Simulation summary

Task: estimate the r²SCAN+rVV10 result for Y4PbSb3 (I4/mmm).
Answer: shear modulus of elasticity 31 GPa and modulus of elasticity in tension 80 GPa

Q: What does r2SCAN meta-GGA give for Mn2WSi (Fm-3m)?
A: The shear modulus of elasticity is 158 GPa and the modulus of elasticity in tension is 404 GPa.

Task: estimate the r2SCAN meta-GGA result for Ru4AlSi3 (P4/mmm).
Answer: shear modulus of elasticity 127 GPa and modulus of elasticity in tension 328 GPa

Q: What does r2SCAN meta-GGA give for Sc15VRu8OsPt7 (Cm)?
A: The shear modulus of elasticity is 71 GPa and the modulus of elasticity in tension is 186 GPa.

Q: What does r2SCAN meta-GGA give for K8Tl3MgTaO3F12 (I4mm)?
A: The shear modulus of elasticity is 19 GPa and the modulus of elasticity in tension is 51 GPa.

Task: estimate the r2SCAN meta-GGA result for PbBi6O8(SO4)3 (P-1).
Answer: shear modulus of elasticity 37 GPa and modulus of elasticity in tension 100 GPa

Q: What does r2SCAN meta-GGA give for Ba4Zn2O (P4/mmm)?
A: The shear modulus of elasticity is 18 GPa and the modulus of elasticity in tension is 43 GPa.

Task: estimate the r2SCAN meta-GGA result for calcium hafnate (R-3).
Answer: shear modulus of elasticity 65 GPa and modulus of elasticity in tension 170 GPa

Task: estimate the r2SCAN meta-GGA result for ScHfFe4 (F-43m).
Answer: shear modulus of elasticity 85 GPa and modulus of elasticity in tension 212 GPa

Task: estimate the r²SCAN+rVV10 result for tin(IV) selenite (P-3).
Answer: shear modulus of elasticity 24 GPa and modulus of elasticity in tension 59 GPa

Q: What does r2SCAN meta-GGA give for HfNb3In10 (Amm2)?
A: The shear modulus of elasticity is 58 GPa and the modulus of elasticity in tension is 144 GPa.

Q: What does r2SCAN meta-GGA give for ZrC53 (F-43m)?
A: The shear modulus of elasticity is 352 GPa and the modulus of elasticity in tension is 822 GPa.

Q: What does r2SCAN meta-GGA give for MgPt2Al (P4/mmm)?
A: The shear modulus of elasticity is 80 GPa and the modulus of elasticity in tension is 209 GPa.

Task: estimate the r2SCAN meta-GGA result for YNi (Cmcm).
Answer: shear modulus of elasticity 21 GPa and modulus of elasticity in tension 59 GPa

Task: estimate the r²SCAN+rVV10 result for Ta2Mo2O11 (R-3m).
Answer: shear modulus of elasticity 29 GPa and modulus of elasticity in tension 73 GPa

Task: estimate the r2SCAN meta-GGA result for Se4S (P3_221).
Answer: shear modulus of elasticity 7 GPa and modulus of elasticity in tension 18 GPa

Task: estimate the r2SCAN meta-GGA result for strontium aluminate (Fd-3m).
Answer: shear modulus of elasticity 33 GPa and modulus of elasticity in tension 94 GPa

Task: estimate the r2SCAN meta-GGA result for tantalum pentoxide (Pnma).
Answer: shear modulus of elasticity 44 GPa and modulus of elasticity in tension 117 GPa
Measurements on Ta2O5 (phase not stated) find a shear modulus of 58 GPa (effective C44 of textured sputtered film, surface acoustic waves) and a Young's modulus of 133 GPa (film, dual ion beam sputtered).

Q: What does r2SCAN meta-GGA give for SrCa2B12O21 (Pm)?
A: The shear modulus of elasticity is 126 GPa and the modulus of elasticity in tension is 296 GPa.

Q: What does r2SCAN meta-GGA give for Ba3Y2F12 (P4/mbm)?
A: The shear modulus of elasticity is 23 GPa and the modulus of elasticity in tension is 61 GPa.

Q: What does r2SCAN meta-GGA give for LiCrHfS4 (Imma)?
A: The shear modulus of elasticity is 30 GPa and the modulus of elasticity in tension is 78 GPa.

Task: estimate the r2SCAN meta-GGA result for TiFe3Co2N (P4/mmm).
Answer: shear modulus of elasticity 106 GPa and modulus of elasticity in tension 271 GPa

Task: estimate the r²SCAN+rVV10 result for Na2Li6Ir6As7 (P-6).
Answer: shear modulus of elasticity 40 GPa and modulus of elasticity in tension 107 GPa

Task: estimate the r2SCAN meta-GGA result for MgIn2Se4 (I-4).
Answer: shear modulus of elasticity 16 GPa and modulus of elasticity in tension 41 GPa